Simulation summary

| Formula | Case | Functional | Remark | Result |
|---|---|---|---|---|
| AlN (wurtzite), Er content 4.17% of cation sites | stress-free, single Al$_{46}$Er$_2$N$_{48}$ special quasirandom structure, collective polarization reversal through the hexagonal-BN-like intermediate | DFT-r2SCAN | not checked against measurements | transition-state energy for polarization switching, relative to the initial polar state 232.6 meV per formula unit; energy offset of the reversed-polarization state from the starting state, without dopant migration 0.0 meV per formula unit; ½ΔP on switching, c-axis component 131.5 μC/cm2 |
| wurtzite Al$_{0.67}$Sc$_{0.33}$N in which Ca replaces 8.33% of the cations and O replaces 8.33% of the anions | stress-free, single Al$_{28}$Sc$_{16}$Ca$_4$N$_{44}$O$_4$ special quasirandom structure, collective polarization reversal through the hexagonal-BN-like intermediate | DFT (LDA) | not checked against measurements | transition-state energy for polarization switching, relative to the initial polar state 58.9 meV per formula unit; energy offset of the reversed-polarization state from the starting state, without dopant migration 13.0 meV per formula unit; ½ΔP on switching, c-axis component 96.8 μC/cm2 |
| polar orthorhombic Hf$_{0.5}$Zr$_{0.5}$O$_2$ (space group 29) with cation-site Gd at 6.25% and compensating O vacancies on 1.56% of the O sublattice | biaxially strained (+1%) (001) film, single Hf$_{15}$Zr$_{15}$Gd$_2$O$_{63}$ SQS, coherent polarization reversal through the tetragonal structure | DFT (LDA) | not checked against measurements; the tetragonal structure is no minimum here, so the path may pass by others | transition-state energy for polarization switching, relative to the initial polar state 48.6 meV per formula unit; energy offset of the reversed-polarization state from the starting state, without dopant migration 18.3 meV per formula unit; ½ΔP on switching, c-axis component 48.5 μC/cm2 |
| Ti-doped polar orthorhombic ZrO$_2$ (Pca2₁) with Ti on 3.12% of cation sites | zero stress, one Zr$_{31}$TiO$_{64}$ SQS supercell, coherent switching path through the t-phase | HSE06 on r2SCAN+rVV10 geometries | not checked against measurements | transition-state energy for polarization switching, relative to the initial polar state 35.0 meV per formula unit |
| wurtzite GaN with La on 16.7% of the cation sites | (0001) film at 0% biaxial strain, one quasi-random Ga40La8N48 cell, uniform polarization reversal through the layered hexagonal structure | DFT (LDA) | not checked against measurements | transition-state energy for polarization switching, relative to the initial polar state 446.8 meV per formula unit; energy offset of the reversed-polarization state from the starting state, without dopant migration 10.0 meV per formula unit; ½ΔP on switching, c-axis component 122.2 μC/cm2 |
| Al$_{0.75}$Sc$_{0.25}$N (wurtzite), Y content 16.7% of cation sites | (0001) film, +1% biaxial strain, Al$_{28}$Sc$_{12}$Y$_8$N$_{48}$ SQS cell, homogeneous polarization switching via the h-BN-like structure | DFT (LDA) | not checked against measurements | transition-state energy for polarization switching, relative to the initial polar state 137.7 meV per formula unit; energy offset of the reversed-polarization state from the starting state, without dopant migration 0.3 meV per formula unit |
| wurtzite AlN with Mg on 16.7% of the cation sites and Ta on 8.33% of the cation sites | (0001) film at -3% biaxial strain, one quasi-random Al36Mg8Ta4N48 cell, uniform polarization reversal through the layered hexagonal structure | HSE06 on r2SCAN+rVV10 geometries | not checked against measurements | transition-state energy for polarization switching, relative to the initial polar state 561.4 meV per formula unit |
| polar orthorhombic (Pca21) HfO2 with Al on 6.25% of the cation sites, Ce on 3.12% of the cation sites and compensating vacancies on 1.56% of the O sites | stress-free, one quasi-random Hf29Al2CeO63 cell, uniform polarization reversal with oxygen crossing the cation planes, through Pbcm | r2SCAN+rVV10 | not checked against measurements; includes an atom's hop to another site | transition-state energy for polarization switching, relative to the initial polar state 164.5 meV per formula unit; energy offset of the reversed-polarization state from the starting state, without dopant migration 18.2 meV per formula unit; ½ΔP on switching, c-axis component 75.9 μC/cm2 |
| Ce-doped polar orthorhombic HfO$_2$ (Pca2₁) with Ce on 6.25% of cation sites | biaxially strained (-3%) (111) film, single Hf$_{30}$Ce$_2$O$_{64}$ SQS, coherent polarization reversal through the tetragonal structure | DFT (LDA) | not checked against measurements | transition-state energy for polarization switching, relative to the initial polar state 47.6 meV per formula unit; energy offset of the reversed-polarization state from the starting state, without dopant migration 12.1 meV per formula unit; ½ΔP on switching, c-axis component 59.3 μC/cm2 |
| ZrO$_2$ (polar orthorhombic, Pca2_1) co-doped with Al on 3.12% and Gd on 3.12% of cation sites, with charge-compensating vacancies on 1.56% of the O sublattice | zero stress, one Zr$_{30}$AlGdO$_{63}$ SQS supercell, coherent switching path through the t-phase | HSE06 on r2SCAN+rVV10 geometries | not checked against measurements | transition-state energy for polarization switching, relative to the initial polar state 21.9 meV per formula unit |
| Ga$_{0.75}$Sc$_{0.25}$N (wurtzite), Y content 8.33% of cation sites | stress-free, single Ga$_{32}$Sc$_{12}$Y$_4$N$_{48}$ special quasirandom structure, collective polarization reversal through the hexagonal-BN-like intermediate | DFT-r2SCAN | not checked against measurements | transition-state energy for polarization switching, relative to the initial polar state 229.7 meV per formula unit; energy offset of the reversed-polarization state from the starting state, without dopant migration 8.7 meV per formula unit |
| wurtzite AlN with B on 8.33% of the cation sites, with the dopants filling adjacent basal planes in turn | stress-free, Al44B4N48 cell, lowest unconstrained path found for polarization reversal in 48 formula units | r2SCAN+rVV10 | not checked against measurements | transition-state energy for polarization switching, relative to the initial polar state 88.1 meV per formula unit |
| polar orthorhombic (Pca21) HfO2 with Mg on 6.25% of the cation sites and compensating vacancies on 3.12% of the O sites | stress-free, one quasi-random Hf30Mg2O62 cell, lowest unconstrained path found for polarization reversal in 32 formula units | r2SCAN+rVV10 | not checked against measurements | transition-state energy for polarization switching, relative to the initial polar state 38.2 meV per formula unit |
| polar orthorhombic Hf$_{0.5}$Zr$_{0.5}$O$_2$ (space group 29) with cation-site La at 6.25% and compensating O vacancies on 1.56% of the O sublattice | zero stress, one Hf$_{15}$Zr$_{15}$La$_2$O$_{63}$ SQS supercell, coherent switching path through the t-phase | DFT-r2SCAN | not checked against measurements; the tetragonal structure is distorted | transition-state energy for polarization switching, relative to the initial polar state 55.0 meV per formula unit; energy offset of the reversed-polarization state from the starting state, without dopant migration 42.7 meV per formula unit; ½ΔP on switching, c-axis component 45.5 μC/cm2 |
| GaN (wurtzite), Gd content 8.33% of cation sites | (0001) epitaxial film, -3% biaxial strain, alloy modeled by one Ga$_{44}$Gd$_4$N$_{48}$ SQS, polarization reversal of 48 formula units along the lowest path found without constraints | DFT-PBEsol | not checked against measurements | transition-state energy for polarization switching, relative to the initial polar state 101.3 meV per formula unit |
| Ca/Ti co-substituted wurtzite GaN with cation-site fractions of 16.7% Ca and 16.7% Ti | stress-free, single Ga$_{32}$Ca$_8$Ti$_8$N$_{48}$ special quasirandom structure, collective polarization reversal through the hexagonal-BN-like intermediate | DFT-PBEsol | not checked against measurements | transition-state energy for polarization switching, relative to the initial polar state 246.2 meV per formula unit; energy offset of the reversed-polarization state from the starting state, without dopant migration 0.3 meV per formula unit; ½ΔP on switching, c-axis component 120.5 μC/cm2 |